stannite-type Cu₂HgGeS₄ was studied in Boltzmann equation in the hybrid HSE06, where its share of the lattice thermal conductivity that is tunnelling between modes at 300 K by the Boltzmann equation in HSE06 equals 5.87 %, its ratio of the lattice thermal conductivity in HSE06 at 300 K in the best direction to that in the worst equals 1.6, its lattice thermal conductivity in HSE06 at 300 K in the worst direction equals 1.50 W/(m K), its mean width of the phonons, as a share of their frequency, in HSE06 at 300 K equals 3.6 % and its mean lattice thermal conductivity at 300 K by the Boltzmann equation in HSE06 equals 2.08 W/(m K). Within Boltzmann equation in the hybrid HSE06, the magnesium vanadium oxide Mg₃V₂O₈ (space group R-3m) is found to have a share of the lattice thermal conductivity that is tunnelling between modes at 300 K by the Boltzmann equation in HSE06 of 7.14 %, a ratio of the best direction's lattice thermal conductivity to the worst's at 300 K by the Boltzmann equation in HSE06 of 1.29, a lattice thermal conductivity in its worst direction at 300 K by the Boltzmann equation in HSE06 of 6.52 W/(m K), a mean width of the phonons, as a share of their frequency, in HSE06 at 300 K of 1.9 % and a mean lattice thermal conductivity at 300 K by the Boltzmann equation in HSE06 of 7.14 W/(m K).